Computed values

Co3Mn5 (Cmmm, no. 65) (transition: Curie) was studied in r2SCAN disordered spins, where its MFA Curie temperature from disordered spin configurations equals 2035 K.
Within r2SCAN disordered spins, CsCl-type NiMn (transition: Curie) is found to have a MFA Curie temperature from disordered spin configurations of 2076 K.